Computed values

BiI2Br [P1]
functional: PBEsol+D3
effective mass of electrons: 0.60 mₑ

Sc2MoSi2 [P4/mbm], tantalum at the scandium position (Ta_{Sc}), 1 in 12
functional: LDA
electronic DOS in a window of about ±0.4 eV centered on the Fermi energy: 0.604 states/eV per atom